DFT results

## rhombohedral GST124 (GeSb₂Te₄) (R3̄m), Ga_Ge defect, 1 in 4
rev-vdW-DF2 results
density of electronic states g(E) within roughly 0.4 eV on either side of the Fermi level: 0.452 states/eV per atom

## tetragonal ditungsten boride (W₂B) (I4/mcm), Hᵢ⁰ defect, 24-atom cell
GGA-PBEsol results
density of electronic states g(E) within roughly 0.4 eV on either side of the Fermi level: 0.518 states/eV per atom

## cubic In₅CuO₈ (F4̄3m), V_In⁰ defect (4-fold site), 28-atom cell
GGA-PBE results
remark: doubtful
density of electronic states g(E) within roughly 0.4 eV on either side of the Fermi level: 0.513 states/eV per atom

## tetragonal TiScN₂ (P4/mmm)
GGA-PBEsol results
density of electronic states g(E) within roughly 0.4 eV on either side of the Fermi level: 0.283 states/eV per atom

## NiSb2 (Pnnm)
MS2 results
density of electronic states g(E) within roughly 0.4 eV on either side of the Fermi level: 0.430 states/eV per atom

## trigonal niobium digermanide (NbGe₂) (P3₂12), Nb_Ge⁰ defect, 27-atom cell
WC results
density of electronic states g(E) within roughly 0.4 eV on either side of the Fermi level: 0.387 states/eV per atom

## Fe2CoNi3O8 (R-3m)
GGA-PBEsol results
remark: doubtful
density of electronic states g(E) within roughly 0.4 eV on either side of the Fermi level: 0.375 states/eV per atom
near-EF spin polarization: -52.03 %
maximum local spin moment: 3.376 μ_B

## HfTiS2Se2 (P2/m)
r²SCAN results
density of electronic states g(E) within roughly 0.4 eV on either side of the Fermi level: 0.142 states/eV per atom

## pyrite-type palladium diarsenide, Pdᵢ⁰ defect, 24-atom cell
GGA-PBE results
density of electronic states g(E) within roughly 0.4 eV on either side of the Fermi level: 0.355 states/eV per atom

## orthorhombic ordered W₀.₅Mo₀.₅C (Pmm2)
GGA-PBE results
density of electronic states g(E) within roughly 0.4 eV on either side of the Fermi level: 0.193 states/eV per atom

## CaCuP (P63/mmc)
SCAN results
remark: doubtful
density of electronic states g(E) within roughly 0.4 eV on either side of the Fermi level: 0.075 states/eV per atom

## trigonal ordered PtS₀.₆Se₁.₄ (P3m1)
rev-vdW-DF2 results
density of electronic states g(E) within roughly 0.4 eV on either side of the Fermi level: 0.278 states/eV per atom

## monoclinic ordered Zr₀.₂₅Ti₀.₇₅Si (Pm)
LDA results
density of electronic states g(E) within roughly 0.4 eV on either side of the Fermi level: 0.413 states/eV per atom

## hexagonal V₂ScN₂Br (P6̄m2), Brᵢ⁰ defect, 24-atom cell
rSCAN results
density of electronic states g(E) within roughly 0.4 eV on either side of the Fermi level: 0.554 states/eV per atom
near-EF spin polarization: 30.62 %
net spin magnetic moment per cell: 9.33 μ_B
maximum local spin moment: 1.508 μ_B

## Heusler FeCo₂Si, Fe_Co⁰ defect, 32-atom cell
GGA-PBEsol results
remark: doubtful
density of electronic states g(E) within roughly 0.4 eV on either side of the Fermi level: 0.728 states/eV per atom
near-EF spin polarization: -42.36 %

## trigonal ordered SnSSe₀.₅Te₀.₅ (P3m1), Sᵢ⁰ defect, 24-atom cell
PBE+D3(BJ) results
density of electronic states g(E) within roughly 0.4 eV on either side of the Fermi level: 0.303 states/eV per atom

## tetragonal GaThSi (I4̄m2), V_Th⁰ defect (next to 4 Ga and 8 Si), 30-atom cell
r2SCAN+D3(BJ) results
density of electronic states g(E) within roughly 0.4 eV on either side of the Fermi level: 0.556 states/eV per atom

## trigonal WNbSe₂Te₂ (P3m1), Te_Se⁰ defect (next to 3 Nb), 24-atom cell
PBE+D3(BJ) results
remark: doubtful
density of electronic states g(E) within roughly 0.4 eV on either side of the Fermi level: 0.432 states/eV per atom

## ZrTiPTe₂, V_Ti⁰ defect in a sheet, 35-atom cell
GGA-PBE results
density of electronic states g(E) within roughly 0.4 eV on either side of the Fermi level: 0.514 states/eV per atom

## monoclinic Pd₃Co₄ (C2/m), Cu_Pd defect (site 2 of 2), 11.1% Cu
GGA-PBEsol results
remark: doubtful: the average over energy may be far from the value at the Fermi level itself, and can even change the other way
density of electronic states g(E) within roughly 0.4 eV on either side of the Fermi level: 0.989 states/eV per atom
near-EF spin polarization: -62.34 %

## B2 IrLu (Pm3̄m)
BLYP results
remark: doubtful
density of electronic states g(E) within roughly 0.4 eV on either side of the Fermi level: 0.349 states/eV per atom

## TiHfCN (I-4m2), neutral N vacancy (next to 4 Hf and 2 Ti), 32-atom cell
r²SCAN results
density of electronic states g(E) within roughly 0.4 eV on either side of the Fermi level: 0.291 states/eV per atom

## rock salt tin antimonide, In_Sb defect, 1 in 16
revPBE results
density of electronic states g(E) within roughly 0.4 eV on either side of the Fermi level: 0.459 states/eV per atom

## tetragonal diplatinum silicide
GGA-PBEsol results
density of electronic states g(E) within roughly 0.4 eV on either side of the Fermi level: 0.270 states/eV per atom

## MgNi2Ga (Fm-3m), Mn substituting for Mg, 1 in 8
r²SCAN results
density of electronic states g(E) within roughly 0.4 eV on either side of the Fermi level: 0.517 states/eV per atom
near-EF spin polarization: -19.29 %
net spin magnetic moment per cell: 6.91 μ_B
maximum local spin moment: 3.711 μ_B

## FeRu (C2/m)
r²SCAN results
density of electronic states g(E) within roughly 0.4 eV on either side of the Fermi level: 1.089 states/eV per atom

## trigonal In₃NPAs (P3m1), V_As⁰ defect, 24-atom cell
r²SCAN results
density of electronic states g(E) within roughly 0.4 eV on either side of the Fermi level: 0.136 states/eV per atom

## D019 MoCo3 (P63/mmc), Ru substituting for Co, 1 in 18
GGA-PBE results
density of electronic states g(E) within roughly 0.4 eV on either side of the Fermi level: 0.931 states/eV per atom
near-EF spin polarization: -2.10 %
net spin magnetic moment per cell: 5.707 μ_B
maximum local spin moment: 0.554 μ_B

## tetragonal Al₂Th₃ (P4/mbm), Sr_Th defect (14-fold site), 1 in 18
r2SCAN+SOC results
remark: doubtful: the cell's symmetry or starting geometry may have kept it from a lower structure
density of electronic states g(E) within roughly 0.4 eV on either side of the Fermi level: 1.002 states/eV per atom

## Si5C4Ge (Cm)
PBEsol+D3(BJ) results
density of electronic states g(E) within roughly 0.4 eV on either side of the Fermi level: 0.100 states/eV per atom

## TiWSi4 (F222), neutral Si vacancy (next to 5 Si, 3 Ti and 2 W), 36-atom cell
GGA-PBEsol results
density of electronic states g(E) within roughly 0.4 eV on either side of the Fermi level: 0.335 states/eV per atom

## monoclinic SnZnPd₂La₂ (Pc), V_Sn⁰ defect, 24-atom cell
r²SCAN results
density of electronic states g(E) within roughly 0.4 eV on either side of the Fermi level: 0.626 states/eV per atom